A neutral native Ni interstitial in TiMoNi₄Si₉ (Cm, No. 8) (45 atoms/cell) was studied in r²SCAN, where its largest displacement magnitude among host-lattice atoms equals 0.130 Å.

Within r2SCAN+SOC, a neutral Zr interstitial in Zr4CO (Pnc2) (24-atom cell) is found to have a N(E) within ~0.4 eV of EF of 0.584 states/eV per atom.

A neutral Se-site vacancy (site 3 of 4) in a sheet of Zr₃TaSe₈ (36 atoms/cell) was studied in GGA-PBEsol, where its N(E) within ~0.4 eV of EF equals 0.337 states/eV per atom.

the CdZnS₂(110) surface (Pna2₁, No. 33) (film 10.3 angstroms in thickness) was studied in vdW-DF2 (remark: doubtful: it includes the strain energy of another functional's geometry), where its specific surface energy equals 0.67 J/m^2.

Au substituting for Zn (site 2 of 3) in Ba₂Zn₄In₃Sn (P-4m2, No. 115) (substitution level 1/16) was studied in r2SCAN+SOC, where its ΔE_sub equals -0.58 eV.

A neutral Al-site vacancy in Ti₃AlN₂ (P6₃/mmc, No. 194) (48-atom simulation cell, with respect to the elemental phases) was studied in HSE (remark: doubtful: it includes the strain energy of another functional's geometry), where its formation energy E_f equals 3.55 eV.

the Hf₂PtNiSi₂(11-20) surface (R3m, No. 160) (film 10.4 angstroms in thickness) was studied in HSE12s, where its calculated bandgap energy equals 0.24 eV.

A neutral Rh-on-Ga antisite defect in Mg₃RhPd₂Ga₃ (P-62m, No. 189) (27 atoms/cell) was studied in GGA-PBEsol, where its N(E) within ~0.4 eV of EF equals 0.454 states/eV per atom.